Simulation summary

* a-SiO2 terminated by OH at an areal density of 4.1 nm⁻², band of the O-H stretch of OH bonded to Hf and Si (one mode per cell) at the reacting site before the step O-H* + O-Hf(OMe)3* → (O)2Hf(OMe)2* + MeOH (earlier: Hf(OMe)4 monomer binds at O-H and loses OMe as MeOH), 1.5 nm² cell: rev-vdW-DF2 (remark: such values missed their lab check in r2SCAN+rVV10; one small patch, and a learned potential made the glass) harmonic vibrational frequency 3647 cm-1